| Formula | System | Method | Result |
|---|---|---|---|
| gaseous SiCpCl | name: chloro(cyclopentadienyl)silicon | ωB97M-V//ωB97X-D3(BJ) | proportion of Si 3s character in the vertically ionised molecular orbital 31 %; proportion of Si 3p character in the vertically ionised molecular orbital 27 %; proportion of C 2p character in the vertically ionised molecular orbital 21 %; proportion of Cl 3p character in the vertically ionised molecular orbital 18 %; r_rms of the orbital vacated on vertical ionisation 1.9 Å |
| gaseous SiCl2(thf) | name: dichloro(tetrahydrofuran)silicon | ωB97M-V//ωB97X-D3(BJ) | proportion of Si 3s character in the vertically ionised molecular orbital 34 %; proportion of Cl 3p character in the vertically ionised molecular orbital 30 %; proportion of Si 3p character in the vertically ionised molecular orbital 29 %; r_rms of the orbital vacated on vertical ionisation 1.9 Å |
| gaseous SiF3 | name: silicon trifluoride | ωB97M-V//ωB97X-D3(BJ) | proportion of Si 3s character in the vertically ionised molecular orbital 41 %; proportion of Si 3p character in the vertically ionised molecular orbital 28 %; proportion of F 2p character in the vertically ionised molecular orbital 24 %; weight of the vertical-ionisation hole orbital outside the span of the occupied free-atom shells 6 %; r_rms of the orbital vacated on vertical ionisation 1.4 Å |
| gaseous SiF(NH2) | name: amidofluorosilicon | ωB97M-V//ωB97X-D3(BJ) | proportion of Si 3s character in the vertically ionised molecular orbital 46 %; proportion of Si 3p character in the vertically ionised molecular orbital 29 %; proportion of F 2p character in the vertically ionised molecular orbital 9 %; proportion of N 2p character in the vertically ionised molecular orbital 7 %; r_rms of the orbital vacated on vertical ionisation 1.5 Å |
| gaseous SiF(NCO) | name: fluoro(isocyanato)silicon | ωB97M-V//ωB97X-D3(BJ) | proportion of Si 3s character in the vertically ionised molecular orbital 42 %; proportion of Si 3p character in the vertically ionised molecular orbital 20 %; proportion of N 2p character in the vertically ionised molecular orbital 16 %; proportion of O 2p character in the vertically ionised molecular orbital 8 %; proportion of F 2p character in the vertically ionised molecular orbital 8 %; r_rms of the orbital vacated on vertical ionisation 1.8 Å |
| gaseous SiO(OH) | name: hydroxooxosilicon | ωB97M-V//ωB97X-D3(BJ) | proportion of Si 3s character in the vertically ionised molecular orbital 36 %; proportion of O 2p character in the vertically ionised molecular orbital 33 %; proportion of Si 3p character in the vertically ionised molecular orbital 20 %; weight of the vertical-ionisation hole orbital outside the span of the occupied free-atom shells 5 %; r_rms of the orbital vacated on vertical ionisation 1.6 Å |
| gaseous SiF2(OEt) | name: ethoxodifluorosilicon | ωB97M-V//ωB97X-D3(BJ) | proportion of Si 3s character in the vertically ionised molecular orbital 35 %; proportion of Si 3p character in the vertically ionised molecular orbital 28 %; proportion of O 2p character in the vertically ionised molecular orbital 14 %; proportion of F 2p character in the vertically ionised molecular orbital 13 %; weight of the vertical-ionisation hole orbital outside the span of the occupied free-atom shells 7 %; r_rms of the orbital vacated on vertical ionisation 1.6 Å |